Computed values

[DFT-PBEsol] γ-nickel(II) orthosilicate, substitutional Sb impurity at the Si site, 1/4 substitution (remark: doubtful: the moment doesn't fit the electron count, so bands are partly filled on this k-mesh): net spin magnetisation per cell = 15.11 μ_B, maximum local spin moment = 1.512 μ_B
[DFT-r2SCAN] CeIr2Si2 in P4/nmm, No. 129, neutral vacancy on the Si sublattice (5-fold site), 30-atom supercell (remark: doubtful): net spin magnetisation per cell = 4.115 μ_B
[DFT-PBEsol] YLuTa2O8 in P2, No. 3, substitutional Ti impurity at the Ta site (site 2 of 2), 1/4 substitution: net spin magnetisation per cell = 0.970 μ_B, maximum local spin moment = 0.109 μ_B
[TPSS] MoSSe, substitutional Cl impurity at the Se site in a sheet, 25% Cl-doped (remark: doubtful): net spin magnetisation per cell = 0.427 μ_B, maximum local spin moment = 0.140 μ_B
[DFT-PBEsol] sulvanite Cu3NbS4 in P-43m, neutral Nb-on-Cu antisite, 32-atom cell: net spin magnetisation per cell = 1.931 μ_B, maximum local spin moment = 0.732 μ_B
[DFT-PBEsol] SnSiO4 in I-4, No. 82, substitutional F impurity at the O site, 12.5% F-doped: net spin magnetisation per cell = 1 μ_B
[DFT (LDA)] InGa3TeSe3 in P3m1, No. 156, substitutional Sb impurity at the Se site (site 3 of 3), 1/12 substitution (remark: doubtful): net spin magnetisation per cell = 0.000 μ_B, maximum local spin moment = 0.000 μ_B
[TPSS] Al4As3Sb in Pmm2, No. 25, neutral interstitial Sb, 32-atom supercell: net spin magnetisation per cell = 1.001 μ_B, maximum local spin moment = 0.189 μ_B
[DFT-PBE] SnSiC2 in P3m1, Ga substituting for Si (site 4 of 4), 8.33% Ga (remark: doubtful): net spin magnetisation per cell = 0.224 μ_B, maximum local spin moment = 0.015 μ_B
[r2SCAN+rVV10] boron nitride in P-6m2, No. 187, substitutional C impurity at the N site (site 1 of 2), 12.5% C-doped: net spin magnetisation per cell = 1 μ_B, maximum local spin moment = 0.221 μ_B
[DFT-PBE] layered alpha-lithium metaaluminate, substitutional Cd impurity at the Al site, +1% biaxial strain in the (0001) plane (cubic {111}), 25% Cd substitution: net spin magnetisation per cell = 1 μ_B, maximum local spin moment = 0.156 μ_B
[DFT-PBE] ferroelectric LiTaO3 in R3c, Ru substituting for Ta, 1 in 8: net spin magnetisation per cell = 3 μ_B, maximum local spin moment = 1.878 μ_B
[DFT-PBE] CoTiO3 in R-3, Nb substituting for Ti, 1 in 8: net spin magnetisation per cell = 23 μ_B, maximum local spin moment = 2.398 μ_B
[DFT-PBEsol] Al2CS in R3m, neutral Al vacancy (3-fold site), under -2% of biaxial strain in the (0001) plane (on the ordered crystal's own axes), 28-atom cell: net spin magnetisation per cell = 1 μ_B, maximum local spin moment = 0.096 μ_B
[DFT-r2SCAN] CsRbPdCl6 in F-43m, neutral Cu interstitial, 36-atom cell (remark: doubtful: the moment doesn't fit the electron count, so bands are partly filled on this k-mesh): net spin magnetisation per cell = 0.750 μ_B, maximum local spin moment = 0.479 μ_B
[DFT (LDA)] Hf3ZrO8 in I-42m, No. 121, neutral Li interstitial, 24-atom supercell: net spin magnetisation per cell = 1 μ_B, maximum local spin moment = 0.476 μ_B
[PBE+D3(BJ)] Zn6SSe4Te in P3m1, neutral F interstitial, 36-atom cell (remark: doubtful: the moment doesn't fit the electron count, so bands are partly filled on this k-mesh): net spin magnetisation per cell = 0.556 μ_B, maximum local spin moment = 0.139 μ_B
[DFT-PBEsol] chromium silicon tritelluride, substitutional Ag impurity at the Cr site in a sheet, 1/6 substitution (remark: doubtful: the moment doesn't fit the electron count, so bands are partly filled on this k-mesh): net spin magnetisation per cell = 14.5 μ_B, maximum local spin moment = 2.997 μ_B
[DFT-PBE] SiO2 in C2, Al substituting for Si (site 2 of 4), 25% Al: net spin magnetisation per cell = 1 μ_B, maximum local spin moment = 0.227 μ_B
[DFT-PBE] SiGe in Imm2, No. 44, neutral vacancy on the Si sublattice (site 4 of 5), 50-atom supercell (remark: doubtful): net spin magnetisation per cell = 0.249 μ_B, maximum local spin moment = 0.029 μ_B
[HSE06+D3(BJ)-ATM] Hf3ZrTi2N6 in P-1, No. 2, substitutional vanadium impurity at the Ti site, 1/4 substitution (remark: doubtful): net spin magnetisation per cell = 1.704 μ_B
[DFT-PBE] Ta3NbO10 in Pm, N substituting for O (site 8 of 10), 5% N: net spin magnetisation per cell = 1 μ_B, maximum local spin moment = 0.473 μ_B
[DFT-r2SCAN] Y2TaNbO8 in C2, No. 5, neutral vacancy on the Y sublattice (site 1 of 2), 24-atom supercell: net spin magnetisation per cell = 3 μ_B, maximum local spin moment = 0.568 μ_B
[DFT-PBEsol] TiSn3S7Te in R3m, No. 160, neutral vacancy on the S sublattice (site 3 of 3), 24-atom supercell (remark: doubtful): net spin magnetisation per cell = 0.255 μ_B, maximum local spin moment = 0.064 μ_B
[mBJ] chromium trifluoride in R-3c, No. 167, substitutional H impurity at the F site, 1/24 substitution: net spin magnetisation per cell = 24 μ_B, maximum local spin moment = 2.778 μ_B
[DFT-PBEsol] Mg2ZnO3 in P-3m1, No. 164, neutral vacancy on the Zn sublattice, 24-atom supercell: net spin magnetisation per cell = 2 μ_B, maximum local spin moment = 0.218 μ_B
[DFT-PBEsol] La2Y3LuO9 in Cm, No. 8, neutral vacancy on the Y sublattice (site 2 of 3), 30-atom supercell: net spin magnetisation per cell = 3 μ_B, maximum local spin moment = 0.627 μ_B
[SCAN] lithium hexafluoroarsenate(V) in R-3, No. 148, substitutional Si impurity at the As site, 1/4 substitution: net spin magnetisation per cell = 1 μ_B, maximum local spin moment = 0.154 μ_B
[DFT-PBEsol] SnGeSi2O8 in Pm, neutral Si vacancy (site 2 of 2), 48-atom cell (remark: doubtful: the moment doesn't fit the electron count, so bands are partly filled on this k-mesh): net spin magnetisation per cell = 3.749 μ_B, maximum local spin moment = 0.432 μ_B
[DFT-PBEsol] tricobalt tetraoxide in Fd-3m, No. 227, neutral vacancy on the Co sublattice (4-fold site), 28-atom supercell (remark: not the ground state): net spin magnetisation per cell = 11 μ_B, maximum local spin moment = 2.410 μ_B
[DFT (LDA)] NaCrSe2 in R-3m, neutral Cr vacancy, 28-atom cell: net spin magnetisation per cell = 15.03 μ_B, maximum local spin moment = 3.086 μ_B
[DFT-PBEsol] NaBaCeAsO6 in F-43m, neutral Na vacancy, 40-atom cell (remark: doubtful): net spin magnetisation per cell = 0.284 μ_B, maximum local spin moment = 0.012 μ_B